{"compound": "hR24-WB3", "space_group": "R-3m", "system": "(10-10) surface, 7.5 Å film", "method": "hybrid DFT (HSE06)", "remark": "doubtful: it includes the strain energy of another functional's geometry", "surface energy [J/m2]": 3.92}
{"compound": "YAu8Al2", "space_group": "C2/m", "system": "(110) surface, 12.1 Å film", "method": "r2SCAN+D3(BJ)-ATM", "surface energy [J/m2]": 1.31}
{"compound": "ScOsGe(10-10) surface", "space_group": "#189", "system": "film thickness 6.0 Å", "method": "DFT (PBEsol)", "surface energy [J/m2]": 2.36}
{"compound": "Ag2Al(100) surface", "space_group": "#15", "system": "film thickness 14.2 Å", "method": "hybrid DFT (HSE06)", "remark": "doubtful: it includes the strain energy of another functional's geometry", "surface energy [J/m2]": 0.98}
{"compound": "VMnFeCo(110) surface", "space_group": "#216", "system": "film thickness 6.0 Å", "method": "SevenNet-l3i5 (machine-learned potential)", "surface energy [J/m2]": 2.52}
{"compound": "V4Cr5(110) surface", "space_group": "#139", "system": "film thickness 18.3 Å", "method": "r2SCAN+rVV10", "surface energy [J/m2]": 3.39}
{"compound": "PtCu3(100) surface", "space_group": "#139", "system": "film thickness 7.4 Å", "method": "GAM", "remark": "doubtful: it includes the strain energy of another functional's geometry", "surface energy [J/m2]": 1.52}
{"compound": "Sc2Pt5Zn(100) surface", "space_group": "#55", "system": "film thickness 13.9 Å", "method": "hybrid DFT (HSE06)", "remark": "doubtful: it includes the strain energy of another functional's geometry", "surface energy [J/m2]": 2.08}
{"compound": "CsClF(110) surface", "space_group": "#139", "system": "film thickness 6.0 Å", "method": "HISS", "remark": "doubtful: it includes the strain energy of another functional's geometry", "surface energy [J/m2]": 0.09}
{"compound": "Nb4VGa3(101) surface", "space_group": "#140", "system": "film thickness 8.9 Å", "method": "BEEF-vdW", "remark": "doubtful: it includes the strain energy of another functional's geometry", "surface energy [J/m2]": 2.21}
{"compound": "NbNi3", "space_group": "Pmmn", "system": "(001) surface, 9.0 Å film", "method": "SevenNet-l3i5 (machine-learned potential)", "surface energy [J/m2]": 2.18}
{"compound": "La8AgCu2(110) surface", "space_group": "#12", "system": "film thickness 5.0 Å", "method": "N12", "remark": "doubtful: it includes the strain energy of another functional's geometry", "surface energy [J/m2]": 0.87}
{"compound": "C14 TiZn2(10-10) surface", "space_group": "#194", "system": "film thickness 4.3 Å", "method": "DFT (r2SCAN)", "remark": "doubtful", "surface energy [J/m2]": 1.71}
{"compound": "Al4P2AsSb(11-20) surface", "space_group": "#156", "system": "film thickness 10.0 Å", "method": "hybrid DFT (HSE06)", "surface energy [J/m2]": 0.63}
{"compound": "NiSi (nickel monosilicide)", "space_group": "#59", "system": "(100) surface plane, film thickness 5.9 Å", "method": "DFT (LDA)", "remark": "doubtful: it includes the strain energy of another functional's geometry", "surface energy [J/m2]": 2.08}
{"compound": "Pt2PdGe4(11-20) surface", "space_group": "#166", "system": "film thickness 7.9 Å", "method": "PET-MAD-S 1.6 (machine-learned potential)", "surface energy [J/m2]": 1.03}
{"compound": "Fe2HfSi2(010) surface", "space_group": "#57", "system": "film thickness 10.4 Å", "method": "SevenNet-l3i5 (machine-learned potential)", "surface energy [J/m2]": 2.31}
{"compound": "ScTe", "space_group": "P63/mmc", "system": "(11-20) surface, 10.2 Å film", "method": "HISS", "remark": "doubtful: it includes the strain energy of another functional's geometry", "surface energy [J/m2]": 0.68}
{"compound": "TiIr2", "space_group": "Cmmm", "system": "(100) surface, 7.7 Å film", "method": "r2SCAN+rVV10", "remark": "doubtful: it includes the strain energy of another functional's geometry", "surface energy [J/m2]": 3.51}
{"compound": "AgMnO4 (silver permanganate)", "space_group": "#14", "system": "(010) surface plane, film thickness 12.5 Å", "method": "vdW-DF2", "remark": "doubtful: it includes the strain energy of another functional's geometry", "surface energy [J/m2]": 0.28}
{"compound": "InVSe2(11-20) surface", "space_group": "#187", "system": "film thickness 8.2 Å", "method": "HISS", "remark": "doubtful: it includes the strain energy of another functional's geometry", "surface energy [J/m2]": 0.68}
{"compound": "MgCd4S3Se2(11-20) surface", "space_group": "#160", "system": "film thickness 8.3 Å", "method": "DFT (r2SCAN)", "surface energy [J/m2]": 0.42}
{"compound": "D019 Fe3Ga(10-10) surface", "system": "film thickness 13.2 Å", "method": "DFT (r2SCAN)", "remark": "doubtful: it includes the strain energy of another functional's geometry", "surface energy [J/m2]": 1.79}
{"compound": "Rb2ZrCl2I4", "space_group": "C2/m", "system": "(001) surface, 6.4 Å film", "method": "DFT (PBEsol)", "surface energy [J/m2]": 0.03}
{"compound": "RbSbO2", "space_group": "C2/c", "system": "(001) surface, 9.3 Å film", "method": "r2SCAN+D3(BJ)-ATM", "surface energy [J/m2]": 0.40}
{"compound": "PtPdCu2(110) surface", "space_group": "#225", "system": "film thickness 8.4 Å", "method": "HISS+SOC", "remark": "doubtful: it includes the strain energy of another functional's geometry", "surface energy [J/m2]": 1.55}
{"compound": "YScInN3(010) surface", "space_group": "#59", "system": "film thickness 9.4 Å", "method": "DFT (LDA)", "remark": "doubtful: it includes the strain energy of another functional's geometry", "surface energy [J/m2]": 1.15}
{"compound": "Cd4SnSe5", "space_group": "I4/mmm", "system": "(100) surface, 6.0 Å film", "method": "PET-MAD-S 1.6 (machine-learned potential)", "surface energy [J/m2]": 0.63}
{"compound": "Zr2Ti3N5(010) surface", "space_group": "#71", "system": "film thickness 6.6 Å", "method": "SG4", "remark": "doubtful: it includes the strain energy of another functional's geometry", "surface energy [J/m2]": 1.52}
{"compound": "La5PtZn4(110) surface", "space_group": "#123", "system": "film thickness 7.8 Å", "method": "r2SCAN+SOC", "remark": "doubtful: it includes the strain energy of another functional's geometry", "surface energy [J/m2]": 0.85}
{"compound": "Ba3O(110) surface", "space_group": "#67", "system": "film thickness 12.0 Å", "method": "DFT (r2SCAN)", "surface energy [J/m2]": 0.34}
{"compound": "Mg3TiNi4(110) surface", "space_group": "#123", "system": "film thickness 10.5 Å", "method": "hybrid DFT (HSE06)", "remark": "doubtful: it includes the strain energy of another functional's geometry", "surface energy [J/m2]": 1.46}